Computed values

| crystal | space group | method | remark | result |
|---|---|---|---|---|
| C28H30O2S2 | P-1 | r²SCAN+rVV10 shifted to the HSE06 gap | - | calculated onset above band gap 0.14 eV; onset of direct absorption at 10 per μm 3.30 eV; direct absorption at 589 nm 2.4 per μm; efficiency of an ideal solar cell 0.5 μm thick by direct absorption 18.2 % |
| Ni2CoO2(BO3) | Pbam | r²SCAN+U | - | quadrupole coupling size (B) 2.60 MHz; highest NQR line (B) 1.30 MHz |
| ScZn2SbO6 | R3, no. 146 | DFT (r2SCAN) | - | elastic constant (C11) 326 GPa; elastic constant (C12) 151 GPa; elastic constant (C13) 122 GPa; elastic constant (C33) 269 GPa; elastic constant (C44) 80.2 GPa; elastic constant (C14) -3.7 GPa |
| IrCuCa2O6 | P-1, no. 2 | r²SCAN+U | - | volume 11.7 Å³ per atom |
| Fe8Nb3Hf | P3m1, no. 156 | DFT (r2SCAN) | - | shear modulus 92.8 GPa; Young's modulus 235 GPa; Poisson ratio 0.27; density 8.98 g/cm³; hydrostatic bulk modulus 167 GPa; universal anisotropy index 0.13 |
| NaInPb | P4/nmm | DFT (r2SCAN) | - | calculated band gap 0.00 eV |
| Au3Ca2Sr2 | R-3m, no. 166 | DFT (r2SCAN) | - | states at the Fermi level per eV per atom of its element (Sr 4d) 1.00; states at the Fermi level per eV per atom of its element (Ca 3d) 0.77; states at the Fermi level per eV per atom of its element (Au 5d) 0.046 |
| Cu4Dy4Rb2S9 | C2/m, no. 12 | r²SCAN shifted to the HSE06 gap | 4f levels left out | calculated onset above band gap 1.07 eV; onset of direct absorption at 10 per μm 3.35 eV; direct absorption at 589 nm 0.30 per μm; efficiency of an ideal solar cell 0.5 μm thick by direct absorption 8.5 % |
| CrCu7 | Fm-3m | DFT (r2SCAN) | - | colour CIELAB (L*) 85; colour CIELAB (a*) -1; colour CIELAB (b*) 8; colour CIELAB (C*) 9 |
| RuY3Ge2 | Pnma, no. 62 | DFT (r2SCAN) | - | energy of formation -0.81 eV per atom |
| Fe9Ta2La | R-3m, no. 166 | DFT (r2SCAN) | - | magnetisation 1.27 T; spin polarisation at Fermi level -9 % |
| ordered LaCu2Ga0.5Al1.5 | P-4m2, no. 115 | DFT (r2SCAN) | - | field gradient Vzz (La) 5.82 ×10²¹ V/m²; field gradient's asymmetry (La) 0.26; quadrupole coupling size (La) 29.0 MHz; highest NQR line (La) 6.17 MHz; field gradient Vzz (Ga) -3.09 ×10²¹ V/m²; field gradient's asymmetry (Ga) 0.00 |
| C24H35I2NO5 | P1, no. 1 | r²SCAN+rVV10 | - | mean electron mass 11.00 electron masses |
| CoFe7 | Pmmm, no. 47 | DFT (r2SCAN) | - | log moment slope with log volume 0.57; hydrostatic bulk modulus 177 GPa |
| Sr2Ir(OH)8 | P21/c | DFT (r2SCAN) | - | energy of formation -1.53 eV per atom |
| Ga2V4N | I41/amd, no. 141 | DFT (r2SCAN) | - | states at the Fermi level 0.45 per eV per atom |